Computed values

ordered ZnSe0.5Te0.5 in I-42d
functional: hybrid DFT (HSE06)
theoretical bandgap: 2.13 eV
experimental value: ZnSe0.5Te0.5 (alloy, F-43m): band gap 2.12 eV

SrPd4Bi2, (001) film, about 11 Å thick (on the ordered crystal's own axes)
functional: hybrid DFT (HSE06)
theoretical bandgap: 0.00 eV